Relaxed structures from a DFT study of Ta(CH3)3Cl2 adsorbed on Al-terminated Al3Ta(110) precovered with 3.6 CH3CH(CH2)CH3 per nm²

They can include metastable forms and reference structures, such as a clean host or a free molecule. Learned potentials proposed many of the starting structures, and made any amorphous part.

A slab (Al66C23Cl2H54Ta19), relaxed in rev-vdW-DF2 with the first 48 atoms held:
164
Lattice="10.8783 0 0 -2.7196 12.8247 0 0 0 30" pbc="T T F"
Al 1.36 2.138 6
Al 4.079 2.138 6
Al 6.799 2.138 6
Al 9.518 2.138 6
Al -1.36 6.412 6
Al 1.36 6.412 6
Al 4.079 6.412 6
Al 6.799 6.412 6
Al -1.36 10.687 6
Al 1.36 10.687 6
Al 4.079 10.687 6
Al 6.799 10.687 6
Al 0 0 7.36
Ta 2.72 0 7.36
Al 5.439 0 7.36
Ta 8.159 0 7.36
Ta 0 4.275 7.36
Al 2.72 4.275 7.36
Ta 5.439 4.275 7.36
Al 8.159 4.275 7.36
Al 0 8.55 7.36
Ta 2.72 8.55 7.36
Al 5.439 8.55 7.36
Ta 8.159 8.55 7.36
Al 1.36 2.138 8.72
Al 4.079 2.138 8.72
Al 6.799 2.138 8.72
Al 9.518 2.138 8.72
Al -1.36 6.412 8.72
Al 1.36 6.412 8.72
Al 4.079 6.412 8.72
Al 6.799 6.412 8.72
Al -1.36 10.687 8.72
Al 1.36 10.687 8.72
Al 4.079 10.687 8.72
Al 6.799 10.687 8.72
Ta 0 0 10.079
Al 2.72 0 10.079
Ta 5.439 0 10.079
Al 8.159 0 10.079
Al 0 4.275 10.079
Ta 2.72 4.275 10.079
Al 5.439 4.275 10.079
Ta 8.159 4.275 10.079
Ta 0 8.55 10.079
Al 2.72 8.55 10.079
Ta 5.439 8.55 10.079
Al 8.159 8.55 10.079
Al 1.362 2.142 11.386
Al 4.081 2.136 11.417
Al 6.799 2.13 11.39
Al 4.075 6.417 11.358
Al 9.513 6.414 11.364
Al 1.365 10.682 11.361
Al 6.804 10.685 11.374
Al 9.519 2.142 11.503
Al 1.355 6.421 11.488
Al 6.792 6.413 11.489
Al -1.355 10.682 11.492
Al 4.089 10.68 11.493
Ta -0.004 4.287 12.744
Ta 2.722 8.547 12.735
Ta 8.156 8.545 12.747
Ta 5.417 4.275 12.761
Ta 0.023 12.821 12.767
Ta 5.453 12.821 12.771
Al 0.016 0.026 13.039
Al 2.696 4.314 13.007
Al 8.147 4.255 13.013
Al 0.003 8.537 12.963
Al 5.439 8.554 12.962
Al 2.749 12.78 13.025
Al 4.082 2.137 14.045
Al 6.782 2.114 14.013
Al 1.386 2.168 13.999
Al 4.053 6.426 13.957
Al 9.494 6.408 13.965
Al 1.391 10.665 13.962
Al 6.826 10.689 13.98
Al 1.342 6.414 14.322
Al 6.788 6.423 14.321
Al 4.096 10.642 14.327
Al -1.336 10.665 14.321
Al 9.511 2.148 14.353
H -2.582 12.655 16.244
C 9.797 2.606 16.315
H 9.778 3.716 16.299
C 6.305 6.56 16.284
C 1.088 6.756 16.299
H 5.313 7.056 16.31
H 0.499 7.692 16.34
C -0.976 10.315 16.286
C 4.429 10.328 16.304
H 2.556 12.43 16.323
H 6.999 1.98 16.422
H -0.902 9.214 16.364
H 5.415 9.831 16.397
H -0.023 2.35 16.53
H 3.206 5.004 16.479
H 8.993 6.148 16.602
H 3.089 7.519 16.598
H 0.02 10.717 16.563
H 6.122 5.532 16.653
H 0.448 5.965 16.733
H 7.57 8.248 16.737
H 3.688 9.589 16.665
H 5.007 12.364 16.692
H 7.349 3.58 17.139
H 7.894 10.38 17.068
C 2.351 6.904 17.156
C 7.249 7.311 17.233
C 4.391 11.583 17.182
C -2.152 12.351 17.215
H 1.549 0.02 17.314
C 7.457 2.494 17.292
H 4.264 2.779 17.348
C -1.999 10.835 17.304
C 2.966 12.122 17.303
C 2.969 5.535 17.419
H 8.964 0.989 17.467
C 8.919 2.091 17.461
C 8.492 6.478 17.532
H 3.594 1.137 17.624
H 2.499 2.546 17.562
H 2.294 11.351 17.722
C 3.497 2.203 17.891
H 5.651 0.173 17.968
H 2.246 4.91 17.973
H 3.893 5.603 18.011
H 8.075 12.738 18.012
H 8.218 5.569 18.092
H 9.236 7.035 18.124
H 6.856 2.214 18.17
H 5.646 8.301 18.343
H 1.641 8.63 18.296
C 2.061 7.627 18.476
C 6.534 7.681 18.54
H 6.015 10.967 18.512
C 4.979 11.331 18.576
C -1.61 10.411 18.725
C 9.452 2.58 18.816
H -1.494 9.319 18.797
H 9.429 3.682 18.868
H -0.386 2.256 18.969
H -0.649 10.872 19.009
H 6.201 6.769 19.062
H 1.326 7.06 19.073
H 2.976 7.741 19.082
H 4.388 10.569 19.113
H 7.195 8.24 19.221
H 4.977 12.251 19.185
H 8.515 10.73 19.465
H 8.848 2.19 19.653
Cl 5.385 3.984 19.93
Ta 3.654 2.438 20.017
Cl 1.946 0.892 20.334
H 1.388 3.845 20.556
H 4.85 0.087 20.666
H 2.789 4.902 20.921
C 2.396 3.879 21.002
C 4.917 1.089 21.122
H 5.968 1.406 21.141
H 2.298 3.618 22.07
H 4.554 1.004 22.161

A slab (Al66C23Cl2H54Ta19), relaxed in rev-vdW-DF2 with the first 48 atoms held:
164
Lattice="10.8783 0 0 -2.7196 12.8247 0 0 0 30" pbc="T T F"
Al 1.36 2.138 6
Al 4.079 2.138 6
Al 6.799 2.138 6
Al 9.518 2.138 6
Al -1.36 6.412 6
Al 1.36 6.412 6
Al 4.079 6.412 6
Al 6.799 6.412 6
Al -1.36 10.687 6
Al 1.36 10.687 6
Al 4.079 10.687 6
Al 6.799 10.687 6
Al 0 0 7.36
Ta 2.72 0 7.36
Al 5.439 0 7.36
Ta 8.159 0 7.36
Ta 0 4.275 7.36
Al 2.72 4.275 7.36
Ta 5.439 4.275 7.36
Al 8.159 4.275 7.36
Al 0 8.55 7.36
Ta 2.72 8.55 7.36
Al 5.439 8.55 7.36
Ta 8.159 8.55 7.36
Al 1.36 2.138 8.72
Al 4.079 2.138 8.72
Al 6.799 2.138 8.72
Al 9.518 2.138 8.72
Al -1.36 6.412 8.72
Al 1.36 6.412 8.72
Al 4.079 6.412 8.72
Al 6.799 6.412 8.72
Al -1.36 10.687 8.72
Al 1.36 10.687 8.72
Al 4.079 10.687 8.72
Al 6.799 10.687 8.72
Ta 0 0 10.079
Al 2.72 0 10.079
Ta 5.439 0 10.079
Al 8.159 0 10.079
Al 0 4.275 10.079
Ta 2.72 4.275 10.079
Al 5.439 4.275 10.079
Ta 8.159 4.275 10.079
Ta 0 8.55 10.079
Al 2.72 8.55 10.079
Ta 5.439 8.55 10.079
Al 8.159 8.55 10.079
Al 1.359 2.141 11.382
Al 4.079 2.139 11.416
Al 6.798 2.133 11.389
Al 4.074 6.416 11.354
Al 9.514 6.415 11.373
Al 1.362 10.681 11.364
Al 6.805 10.689 11.372
Al 9.516 2.143 11.502
Al 1.357 6.413 11.492
Al 6.789 6.418 11.49
Al -1.355 10.686 11.495
Al 4.087 10.681 11.493
Ta -0.007 4.279 12.732
Ta 2.718 8.537 12.746
Ta 8.156 8.556 12.746
Ta 2.741 0.007 12.764
Ta 8.17 -0.001 12.77
Ta 5.415 4.283 12.764
Al 0.013 0.035 13.037
Al 2.696 4.312 12.962
Al 8.146 4.27 13.014
Al 0.001 8.533 13.02
Al 5.439 8.562 12.96
Al 2.747 12.785 13.019
Al 4.083 2.141 14.046
Al 6.78 2.119 14.011
Al 1.38 2.18 13.995
Al 4.058 6.431 13.954
Al 9.508 6.41 13.979
Al 1.382 10.675 13.959
Al 6.822 10.695 13.977
Al 1.337 6.369 14.339
Al 6.805 6.433 14.323
Al -1.34 10.684 14.327
Al 4.085 10.655 14.323
Al 9.503 2.174 14.355
H 0.363 0.129 16.15
H 2.434 12.41 16.209
C 9.716 2.708 16.311
H 9.587 3.81 16.262
H 2.149 5.02 16.303
C 1.583 5.974 16.313
C 6.306 6.595 16.282
H 5.285 7.032 16.29
C -1.113 10.41 16.318
C 4.421 10.407 16.306
H 6.96 1.996 16.431
H 1.216 8.724 16.399
H -1.171 9.313 16.449
H 5.444 9.995 16.425
H -0.086 2.568 16.536
H 9.063 6.441 16.64
H -0.085 10.704 16.606
H 6.178 5.569 16.68
H 0.595 5.722 16.745
H 3.226 7.322 16.698
H 7.461 8.372 16.699
H 3.739 9.62 16.676
H 4.875 12.478 16.662
H 7.759 10.795 17.027
C 4.28 11.68 17.15
C -1.996 12.624 17.139
H 1.77 0.134 17.242
H 7.246 3.568 17.231
C 2.287 7.007 17.2
C 7.193 7.429 17.218
C 2.825 12.152 17.21
C 7.403 2.481 17.325
C -2.082 11.106 17.279
H 4.314 3.425 17.413
C 1.421 8.248 17.373
H 8.98 1.042 17.466
H 3.707 1.74 17.514
C 8.884 2.143 17.466
C 8.484 6.685 17.552
H 2.176 11.365 17.631
H 2.572 3.105 17.706
H 5.443 0.22 17.844
H 0.45 7.983 17.824
H 0.13 0.312 17.909
C 3.6 2.76 17.925
H 1.899 8.996 18.025
H 8.259 5.732 18.06
H 6.823 2.128 18.191
H 9.14 7.275 18.21
H 5.524 8.359 18.278
H 3.364 5.576 18.447
C 6.439 7.792 18.505
H 5.887 11.169 18.544
C 2.669 6.421 18.562
C 4.834 11.487 18.567
C -1.802 10.688 18.728
C 9.409 2.654 18.817
H -1.849 9.596 18.845
H 9.324 3.752 18.874
H -0.408 2.392 18.954
H 6.144 6.878 19.045
H -0.793 11.016 19.028
H 1.769 6.06 19.089
H 4.262 10.711 19.105
H 3.162 7.171 19.203
H 7.058 8.403 19.181
H 4.772 12.418 19.155
H 8.356 11.142 19.428
H 8.841 2.226 19.66
Cl 5.628 4.227 20.045
Ta 3.883 2.697 20.055
Cl 2.165 1.139 20.233
H 5.036 0.242 20.41
C 5.183 1.211 20.913
H 6.245 1.489 20.859
H 1.694 4.046 20.944
C 2.723 3.977 21.332
H 3.145 4.988 21.413
H 4.91 1.078 21.975
H 2.672 3.528 22.339

A slab (Al66C23Cl2H54Ta19), relaxed in rev-vdW-DF2 with the first 48 atoms held:
164
Lattice="10.8783 0 0 -2.7196 12.8247 0 0 0 30" pbc="T T F"
Al 1.36 2.138 6
Al 4.079 2.138 6
Al 6.799 2.138 6
Al 9.518 2.138 6
Al -1.36 6.412 6
Al 1.36 6.412 6
Al 4.079 6.412 6
Al 6.799 6.412 6
Al -1.36 10.687 6
Al 1.36 10.687 6
Al 4.079 10.687 6
Al 6.799 10.687 6
Al 0 0 7.36
Ta 2.72 0 7.36
Al 5.439 0 7.36
Ta 8.159 0 7.36
Ta 0 4.275 7.36
Al 2.72 4.275 7.36
Ta 5.439 4.275 7.36
Al 8.159 4.275 7.36
Al 0 8.55 7.36
Ta 2.72 8.55 7.36
Al 5.439 8.55 7.36
Ta 8.159 8.55 7.36
Al 1.36 2.138 8.72
Al 4.079 2.138 8.72
Al 6.799 2.138 8.72
Al 9.518 2.138 8.72
Al -1.36 6.412 8.72
Al 1.36 6.412 8.72
Al 4.079 6.412 8.72
Al 6.799 6.412 8.72
Al -1.36 10.687 8.72
Al 1.36 10.687 8.72
Al 4.079 10.687 8.72
Al 6.799 10.687 8.72
Ta 0 0 10.079
Al 2.72 0 10.079
Ta 5.439 0 10.079
Al 8.159 0 10.079
Al 0 4.275 10.079
Ta 2.72 4.275 10.079
Al 5.439 4.275 10.079
Ta 8.159 4.275 10.079
Ta 0 8.55 10.079
Al 2.72 8.55 10.079
Ta 5.439 8.55 10.079
Al 8.159 8.55 10.079
Al 1.362 2.142 11.386
Al 4.081 2.136 11.417
Al 6.799 2.13 11.39
Al 4.075 6.417 11.359
Al 9.513 6.414 11.363
Al 1.365 10.682 11.362
Al 6.803 10.685 11.373
Al 9.518 2.142 11.503
Al 1.354 6.421 11.488
Al 6.792 6.413 11.489
Al -1.355 10.682 11.492
Al 4.088 10.68 11.493
Ta -0.005 4.287 12.744
Ta 2.721 8.547 12.736
Ta 8.156 8.545 12.747
Ta 5.416 4.275 12.762
Ta 0.023 12.821 12.767
Ta 5.452 12.821 12.77
Al 0.016 0.026 13.04
Al 2.696 4.313 13.007
Al 8.147 4.255 13.013
Al 0.002 8.537 12.962
Al 5.439 8.554 12.962
Al 2.748 12.78 13.024
Al 4.081 2.136 14.045
Al 6.781 2.113 14.012
Al 1.384 2.168 14
Al 4.052 6.425 13.958
Al 9.493 6.408 13.965
Al 1.39 10.665 13.963
Al 6.826 10.689 13.979
Al 1.343 6.412 14.322
Al 6.787 6.425 14.322
Al 4.095 10.642 14.327
Al -1.337 10.664 14.322
Al 9.51 2.15 14.355
H -2.569 12.666 16.239
C 9.781 2.612 16.319
H 9.747 3.722 16.303
C 6.297 6.569 16.283
C 1.069 6.748 16.297
H 5.307 7.072 16.303
H 0.451 7.665 16.333
C -0.983 10.312 16.288
C 4.437 10.338 16.304
H 2.512 12.394 16.318
H 6.992 1.958 16.418
H -0.92 9.21 16.367
H 5.436 9.868 16.401
H -0.035 2.371 16.536
H 3.224 5.048 16.522
H 8.983 6.146 16.614
H 3.051 7.56 16.597
H 0.016 10.704 16.566
H 6.107 5.543 16.654
H 0.452 5.938 16.728
H 7.57 8.252 16.737
H 3.716 9.58 16.665
H 4.963 12.387 16.692
H 7.887 10.396 17.07
H 7.319 3.554 17.155
C 2.323 6.939 17.161
C 7.241 7.318 17.235
C 4.365 11.592 17.181
C -2.141 12.361 17.21
H 1.565 0.02 17.306
C 7.442 2.467 17.295
H 4.23 2.82 17.342
C -2.002 10.843 17.304
C 2.927 12.096 17.299
H 8.968 0.981 17.465
C 8.909 2.083 17.462
C 2.97 5.589 17.452
C 8.478 6.479 17.541
H 3.572 1.172 17.608
H 2.468 2.574 17.564
H 2.273 11.309 17.716
C 3.47 2.235 17.884
H 5.589 0.146 17.964
H 2.258 4.957 18.012
H 3.889 5.688 18.047
H 8.091 12.756 18.008
H 8.194 5.571 18.099
H 9.22 7.03 18.139
H 6.843 2.169 18.169
H 5.639 8.321 18.334
H 1.563 8.667 18.265
C 2.007 7.678 18.466
C 6.522 7.697 18.537
H 6.001 11.017 18.516
C 4.955 11.355 18.577
C -1.617 10.421 18.727
C 9.433 2.575 18.82
H -1.509 9.328 18.802
H 9.396 3.676 18.874
H -0.4 2.264 18.974
H -0.653 10.875 19.01
H 6.183 6.788 19.062
H 1.282 7.103 19.068
H 2.914 7.825 19.076
H 4.383 10.579 19.112
H 7.184 8.254 19.219
H 4.929 12.275 19.186
H 8.509 10.746 19.465
H 8.834 2.175 19.655
Cl 5.385 3.983 19.922
Ta 3.642 2.451 20.011
Cl 1.923 0.915 20.325
H 4.824 0.084 20.627
H 1.392 3.874 20.582
C 2.402 3.889 21.023
H 2.806 4.909 20.96
C 4.902 1.081 21.094
H 5.956 1.389 21.106
H 4.547 0.988 22.134
H 2.307 3.607 22.086

A slab (Al66C23Cl2H54Ta19), relaxed in rev-vdW-DF2 with the first 48 atoms held:
164
Lattice="10.8783 0 0 -2.7196 12.8247 0 0 0 30" pbc="T T F"
Al 1.36 2.138 6
Al 4.079 2.138 6
Al 6.799 2.138 6
Al 9.518 2.138 6
Al -1.36 6.412 6
Al 1.36 6.412 6
Al 4.079 6.412 6
Al 6.799 6.412 6
Al -1.36 10.687 6
Al 1.36 10.687 6
Al 4.079 10.687 6
Al 6.799 10.687 6
Al 0 0 7.36
Ta 2.72 0 7.36
Al 5.439 0 7.36
Ta 8.159 0 7.36
Ta 0 4.275 7.36
Al 2.72 4.275 7.36
Ta 5.439 4.275 7.36
Al 8.159 4.275 7.36
Al 0 8.55 7.36
Ta 2.72 8.55 7.36
Al 5.439 8.55 7.36
Ta 8.159 8.55 7.36
Al 1.36 2.138 8.72
Al 4.079 2.138 8.72
Al 6.799 2.138 8.72
Al 9.518 2.138 8.72
Al -1.36 6.412 8.72
Al 1.36 6.412 8.72
Al 4.079 6.412 8.72
Al 6.799 6.412 8.72
Al -1.36 10.687 8.72
Al 1.36 10.687 8.72
Al 4.079 10.687 8.72
Al 6.799 10.687 8.72
Ta 0 0 10.079
Al 2.72 0 10.079
Ta 5.439 0 10.079
Al 8.159 0 10.079
Al 0 4.275 10.079
Ta 2.72 4.275 10.079
Al 5.439 4.275 10.079
Ta 8.159 4.275 10.079
Ta 0 8.55 10.079
Al 2.72 8.55 10.079
Ta 5.439 8.55 10.079
Al 8.159 8.55 10.079
Al 1.345 2.136 11.361
Al 6.786 2.142 11.362
Al -1.349 6.41 11.367
Al 4.091 6.414 11.369
Al -1.36 10.685 11.388
Al 1.359 10.686 11.412
Al 4.079 10.691 11.39
Al 4.064 2.142 11.49
Al 9.501 2.137 11.498
Al 1.374 6.404 11.498
Al 6.812 6.418 11.505
Al 6.8 10.692 11.488
Ta 8.1 0.003 12.737
Ta 0.001 4.261 12.746
Ta 8.213 8.559 12.748
Ta 5.437 4.282 12.754
Ta 2.755 8.556 12.765
Ta -0.039 12.821 12.755
Al 5.388 0.04 12.974
Al 2.72 4.279 13.036
Al 8.158 4.285 13.044
Al 0.051 8.512 13.004
Al 5.493 8.585 13.011
Al 8.1 12.81 12.982
Al 1.354 2.149 13.954
Al 6.801 2.145 13.952
Al -1.341 6.408 13.955
Al 4.111 6.409 13.961
Al -1.344 10.662 13.991
Al 4.055 10.724 13.994
Al 1.359 10.696 14.068
Al 4.097 2.12 14.343
Al 9.511 2.08 14.355
Al 1.401 6.435 14.366
Al 6.842 6.519 14.379
Al 6.784 10.722 14.368
H 3.918 0.532 16.226
H 2.334 3.573 16.244
C 4.331 1.556 16.292
H 7.646 3.64 16.259
H 4.573 9.71 16.306
C 9.697 1.779 16.354
C 1.036 6.353 16.353
C 6.44 6.447 16.366
H 9.102 7.474 16.354
C 7.018 10.975 16.357
H 7.712 11.835 16.41
H -0.187 1.336 16.532
H 5.41 1.431 16.509
H 0.345 5.496 16.457
H 5.365 6.698 16.466
H 3.37 7.811 16.533
H 8.974 0.976 16.581
H 1.659 1.97 16.649
H 6.492 5.371 16.6
H 0.432 7.257 16.567
H 7.584 10.113 16.756
H 5.248 12.12 16.806
C 2.265 2.805 17.035
H 10.032 3.83 16.963
H 4.767 4.166 17.138
H 2.82 5.431 17.151
H 7.008 8.319 17.239
Cl 1.05 10.538 17.183
C 5.8 11.264 17.247
H -0.931 12.668 17.199
C 9.444 2.954 17.302
C 7.964 3.31 17.263
C 8.728 7.074 17.312
C 4.84 10.085 17.313
C 3.652 2.322 17.436
H 9.022 6.015 17.382
C 2.132 6.249 17.421
C 7.219 7.253 17.417
H 7.368 2.419 17.527
C 2.942 7.531 17.509
H 2.302 8.366 17.827
H 3.902 10.348 17.822
H 1.718 3.248 17.878
H 5.292 9.241 17.853
C 4.508 3.473 17.956
H 7.707 4.106 17.976
H 9.259 7.617 18.113
H 3.764 7.437 18.234
H 2.982 12.62 18.219
H 3.51 1.622 18.289
H -1.84 11.579 18.271
C -1.117 12.416 18.254
H 5.448 3.103 18.387
H 3.981 4.047 18.734
C 6.229 11.652 18.668
H 6.894 12.525 18.662
H 1.148 0.449 18.767
H 0.004 2.336 18.848
C 9.834 2.655 18.757
H 0.924 5.01 18.775
C 1.523 5.933 18.794
C 6.752 6.92 18.842
H 5.665 7.045 18.954
H 6.99 5.874 19.098
H 0.854 6.751 19.108
H 6.772 10.814 19.139
H 9.201 1.851 19.166
Ta 0.604 11.626 19.232
C 2.557 12.509 19.228
H 5.362 11.888 19.304
H 9.695 3.546 19.392
H 2.302 5.821 19.566
H 7.247 7.567 19.585
H -0.382 9.115 19.607
H 5.303 0.66 19.736
H 3.194 11.809 19.802
H 1.364 9.122 19.959
C 0.422 9.678 20.112
H 0.206 9.718 21.188
Cl 0.039 12.682 21.207

A slab (Al66C23Cl2H54Ta19), relaxed in rev-vdW-DF2 with the first 48 atoms held:
164
Lattice="10.8783 0 0 -2.7196 12.8247 0 0 0 30" pbc="T T F"
Al 1.36 2.138 6
Al 4.079 2.138 6
Al 6.799 2.138 6
Al 9.518 2.138 6
Al -1.36 6.412 6
Al 1.36 6.412 6
Al 4.079 6.412 6
Al 6.799 6.412 6
Al -1.36 10.687 6
Al 1.36 10.687 6
Al 4.079 10.687 6
Al 6.799 10.687 6
Al 0 0 7.36
Ta 2.72 0 7.36
Al 5.439 0 7.36
Ta 8.159 0 7.36
Ta 0 4.275 7.36
Al 2.72 4.275 7.36
Ta 5.439 4.275 7.36
Al 8.159 4.275 7.36
Al 0 8.55 7.36
Ta 2.72 8.55 7.36
Al 5.439 8.55 7.36
Ta 8.159 8.55 7.36
Al 1.36 2.138 8.72
Al 4.079 2.138 8.72
Al 6.799 2.138 8.72
Al 9.518 2.138 8.72
Al -1.36 6.412 8.72
Al 1.36 6.412 8.72
Al 4.079 6.412 8.72
Al 6.799 6.412 8.72
Al -1.36 10.687 8.72
Al 1.36 10.687 8.72
Al 4.079 10.687 8.72
Al 6.799 10.687 8.72
Ta 0 0 10.079
Al 2.72 0 10.079
Ta 5.439 0 10.079
Al 8.159 0 10.079
Al 0 4.275 10.079
Ta 2.72 4.275 10.079
Al 5.439 4.275 10.079
Ta 8.159 4.275 10.079
Ta 0 8.55 10.079
Al 2.72 8.55 10.079
Ta 5.439 8.55 10.079
Al 8.159 8.55 10.079
Al 1.355 2.143 11.364
Al 6.791 2.136 11.367
Al -1.356 6.407 11.371
Al 4.083 6.414 11.366
Al -1.361 10.691 11.415
Al 1.357 10.684 11.393
Al 6.798 10.687 11.377
Al 4.068 2.148 11.498
Al 9.514 2.135 11.493
Al 1.364 6.406 11.499
Al 6.808 6.409 11.493
Al 4.079 10.68 11.488
Ta 5.439 4.285 12.732
Ta 2.726 8.545 12.745
Ta 5.425 12.814 12.734
Ta 2.696 0.015 12.778
Ta -0.005 4.266 12.764
Ta 8.178 8.559 12.773
Al 10.855 0.043 12.953
Al 2.716 4.306 12.992
Al 8.16 4.258 13.019
Al 0.023 8.517 12.992
Al 5.451 8.565 13.003
Al 2.705 12.819 13.044
Al 6.792 2.136 13.965
Al 1.343 2.167 13.967
Al -1.338 6.404 13.975
Al 4.097 6.428 13.969
Al -1.348 10.692 14.048
Al 1.345 10.662 14.013
Al 6.828 10.725 13.991
Al 9.49 2.078 14.342
Al 4.073 2.157 14.344
Al 6.825 6.385 14.33
Al 4.083 10.698 14.301
Al 1.368 6.461 14.364
H -0.326 8.479 16.026
H 9.327 0.399 16.202
C 9.743 1.424 16.261
C 4.098 2.637 16.316
H 4.469 3.68 16.292
H 6.524 4.849 16.292
C 6.905 5.886 16.295
H 4.959 9.464 16.308
C 4.352 10.387 16.279
H -0.044 1.312 16.402
C 1.531 6.396 16.384
H 2.16 12.051 16.4
H 2.4 9.529 16.519
H 2.368 0.498 16.554
H 7.261 2.743 16.559
H 1.982 3.01 16.584
H 9.446 4.145 16.635
H 1.844 5.358 16.606
H 7.957 5.826 16.632
H 7.031 8.579 16.581
H 2.377 7.047 16.681
H 4.974 11.187 16.724
H 4.893 2.044 16.808
H -0.548 6.123 16.88
H 5.108 6.944 16.898
C -0.122 8.211 17.077
C 3.077 10.184 17.106
H 8.316 11.98 17.123
C 2.82 2.553 17.159
C 0.297 6.751 17.23
C 6.122 6.732 17.305
H 8.261 10.201 17.278
H -1.038 11.051 17.325
C 2.361 11.511 17.345
H 7.23 1.141 17.351
C 7.629 2.165 17.43
C 2.454 1.107 17.47
C 9.154 2.167 17.46
C 9.71 3.582 17.547
C 6.839 8.06 17.535
H 0.663 8.884 17.453
H -0.069 3.575 17.619
C -2.097 11.112 17.618
H -1.035 8.417 17.655
H 1.4 11.363 17.861
H 1.499 1.051 18.015
H 7.817 7.862 18.007
H 2.98 12.175 17.973
H 3.232 0.65 18.104
H 6.271 8.736 18.192
H 7.198 2.638 18.327
H 3.16 4.405 18.284
H 3.782 8.478 18.28
H 9.456 1.626 18.381
H 9.312 4.131 18.416
C 3.349 9.478 18.441
C 2.961 3.339 18.468
H 5.438 5.027 18.493
C 5.947 5.991 18.636
C 0.522 6.444 18.717
H 0.787 5.391 18.88
H 2.423 9.357 19.026
H 4.056 10.063 19.05
H 3.8 2.935 19.06
H 2.05 3.263 19.085
H 6.934 5.788 19.087
H 1.343 7.065 19.112
H -0.381 6.666 19.311
H 5.361 6.587 19.357
Cl 6.28 11.822 19.419
Ta -2.362 11.264 19.74
H 0.084 1.124 20.237
Cl -0.159 10.678 20.187
H 8.472 8.646 20.485
C 0.624 0.316 20.757
H 6.842 9.319 20.8
H 1.682 0.597 20.853
C 7.919 9.524 20.858
H 0.192 0.223 21.77
H 8.2 9.67 21.916

A slab (Al66C20H45Ta18), relaxed in rev-vdW-DF2 with the first 48 atoms held:
149
Lattice="10.8783 0 0 -2.7196 12.8247 0 0 0 30" pbc="T T F"
Al 1.36 2.138 6
Al 4.079 2.138 6
Al 6.799 2.138 6
Al 9.518 2.138 6
Al -1.36 6.412 6
Al 1.36 6.412 6
Al 4.079 6.412 6
Al 6.799 6.412 6
Al -1.36 10.687 6
Al 1.36 10.687 6
Al 4.079 10.687 6
Al 6.799 10.687 6
Al 0 0 7.36
Ta 2.72 0 7.36
Al 5.439 0 7.36
Ta 8.159 0 7.36
Ta 0 4.275 7.36
Al 2.72 4.275 7.36
Ta 5.439 4.275 7.36
Al 8.159 4.275 7.36
Al 0 8.55 7.36
Ta 2.72 8.55 7.36
Al 5.439 8.55 7.36
Ta 8.159 8.55 7.36
Al 1.36 2.138 8.72
Al 4.079 2.138 8.72
Al 6.799 2.138 8.72
Al 9.518 2.138 8.72
Al -1.36 6.412 8.72
Al 1.36 6.412 8.72
Al 4.079 6.412 8.72
Al 6.799 6.412 8.72
Al -1.36 10.687 8.72
Al 1.36 10.687 8.72
Al 4.079 10.687 8.72
Al 6.799 10.687 8.72
Ta 0 0 10.079
Al 2.72 0 10.079
Ta 5.439 0 10.079
Al 8.159 0 10.079
Al 0 4.275 10.079
Ta 2.72 4.275 10.079
Al 5.439 4.275 10.079
Ta 8.159 4.275 10.079
Ta 0 8.55 10.079
Al 2.72 8.55 10.079
Ta 5.439 8.55 10.079
Al 8.159 8.55 10.079
Al 1.357 2.14 11.382
Al 4.079 2.138 11.415
Al 6.798 2.132 11.389
Al 4.074 6.416 11.355
Al 9.514 6.413 11.37
Al 1.362 10.68 11.364
Al 6.805 10.688 11.373
Al 9.515 2.141 11.502
Al 1.356 6.411 11.492
Al 6.79 6.417 11.489
Al -1.355 10.684 11.497
Al 4.087 10.679 11.494
Ta -0.01 4.275 12.729
Ta 2.717 8.535 12.749
Ta 8.157 8.554 12.745
Ta 2.74 0.005 12.764
Ta 5.414 4.283 12.764
Ta 5.449 12.822 12.77
Al 0.012 0.033 13.043
Al 2.694 4.311 12.954
Al 8.146 4.267 13.014
Al 0.002 8.531 13.02
Al 5.439 8.561 12.96
Al 2.746 12.783 13.019
Al 4.081 2.139 14.044
Al 6.778 2.117 14.011
Al 1.377 2.182 13.995
Al 4.058 6.429 13.957
Al 9.511 6.408 13.973
Al 1.384 10.673 13.96
Al 6.826 10.692 13.98
Al 1.338 6.361 14.339
Al 6.81 6.434 14.319
Al -1.337 10.673 14.333
Al 4.088 10.652 14.326
Al 9.497 2.168 14.359
H 0.44 0.094 16.219
H 2.061 4.873 16.22
H 2.365 12.318 16.232
C 9.695 2.683 16.32
H 9.571 3.786 16.281
C 1.577 5.87 16.292
C 6.357 6.587 16.287
H 5.347 7.046 16.313
C -1.043 10.375 16.316
C 4.421 10.39 16.308
H -1.084 9.276 16.436
H 5.455 10.009 16.431
H 6.919 2.01 16.467
H -0.107 2.539 16.544
H 9.137 6.464 16.548
H 1.341 8.611 16.624
H -0.011 10.677 16.581
H 6.213 5.558 16.673
H 0.58 5.674 16.73
H 3.305 7.102 16.691
H 7.506 8.357 16.739
H 3.76 9.576 16.66
H 4.802 12.471 16.694
H 7.841 10.732 17.073
C 2.379 6.787 17.218
C 7.269 7.389 17.225
C 4.234 11.647 17.168
C 2.763 12.068 17.233
C -1.932 12.57 17.205
H 1.827 0.094 17.335
H 7.254 3.568 17.267
C -1.998 11.047 17.312
C 7.386 2.477 17.357
H 8.944 1.008 17.452
C 8.864 2.11 17.473
C 8.58 6.654 17.487
C 1.591 8.054 17.542
H 2.144 11.252 17.645
H 5.341 0.128 17.872
H 0.168 0.228 17.975
H 8.39 5.673 17.954
H 0.643 7.8 18.046
H 6.808 2.132 18.228
H 9.247 7.224 18.15
H 2.155 8.727 18.208
H 3.424 5.179 18.264
H 5.625 8.25 18.378
C 2.807 6.061 18.498
C 6.554 7.685 18.55
H 5.862 11.179 18.553
C 4.794 11.448 18.582
C -1.689 10.606 18.748
C 9.412 2.589 18.826
H -1.715 9.511 18.846
H -0.405 2.322 18.942
H 9.336 3.685 18.907
H -0.68 10.943 19.038
H 1.922 5.715 19.057
H 6.286 6.743 19.058
H 4.259 10.635 19.1
H 3.393 6.72 19.159
H 7.187 8.272 19.234
H 4.689 12.362 19.191
H 8.47 11.033 19.465
H 8.853 2.146 19.666
